[HSE06 on r²SCAN+rVV10 geometries] noncentrosymmetric orthorhombic Pca2₁ polymorph of Hf0.5Zr0.5O2, epitaxially strained to the (101) plane of the polar phase at -3% biaxial strain, in its own lowest-energy orientation, single Hf16Zr16O64 SQS (remark: not checked against measurements): highest occupied state relative to that of the polar Pca2_1 film (anion alignment) = 0.00 eV, CBM relative to the polar Pca21 film's CBM, anion-aligned = 0.00 eV
[HSE06 on r²SCAN+rVV10 geometries] tetragonal (P42/nmc) phase of HfO2 doped with Be on 3.12% of cation sites, with 1.56% of the O sites vacant for charge compensation, epitaxially strained to the (001) plane of the polar phase at 0% biaxial strain, in its own lowest-energy orientation, single Hf31BeO63 SQS (remark: not checked against measurements; the tetragonal cell is distorted, and is tetragonal only on average): highest occupied state relative to that of the polar Pca2_1 film (anion alignment) = -0.13 eV, CBM relative to the polar Pca21 film's CBM, anion-aligned = 0.52 eV